B3LYP-D4/C-PCM with no outer waters predicts that the [Sn(HSO$_{4}$)(SO$_{4}$)(OH)(H$_{2}$O)$_{3}$] species in an aqueous medium (octahedral, singlet, ligand bound by 2 sulfuryl O, protonated at sulfuryl O; ligand, in any protonation state: sulfate) has a shortest bond length from Sn to the ligand's sulfuryl O of 2.051 Å, a longest bond length from Sn to the ligand's sulfuryl O of 2.098 Å, a Sn–OH bond length of 1.972 Å, a length of the shortest Sn–OH₂ bond of 2.137 Å and a longest Sn–OH2 bond length of 2.166 Å.